{"compound": "tetragonal LaFeRhSi2", "space_group": "P4/nmm, no. 129", "system": "element: Fe", "method": "r2SCAN, contact part", "Fermi contact hyperfine field at Fe [T]": 5.5}